formula, method, remark, result
dissociation step *CHCCH → *CHC + *CH on the (10-11) facet of Ru, harmonic transition-state theory on optB88-vdW//rev-vdW-DF2, "the same calculation in rev-vdW-DF2 missed its lab check on barriers; no saddle, as the path falls straight to the products", log10 of the forward rate constant in s⁻¹ at 200 °C 4.7; log10 of the forward rate constant in s⁻¹ at 300 °C 6.2; log10 of the forward rate constant in s⁻¹ at 400 °C 7.2; log10 of the backward rate constant in site⁻¹ s⁻¹ at 300 °C and unit coverages -0.1
reaction CH3C(CH2)CH2* + O* → CH3C(CH)CH2* + OH* on the Mo(110) surface, harmonic transition-state theory on rev-vdW-DF2, this method missed its lab check on barriers, base-10 logarithm of the per-site forward rate constant in s⁻¹ at 200 °C and unit coverages -0.4; base-10 logarithm of the per-site forward rate constant in s⁻¹ at 300 °C and unit coverages 2.0; base-10 logarithm of the per-site forward rate constant in s⁻¹ at 400 °C and unit coverages 3.6; log10 of the backward rate constant in site⁻¹ s⁻¹ at 300 °C and unit coverages 8.4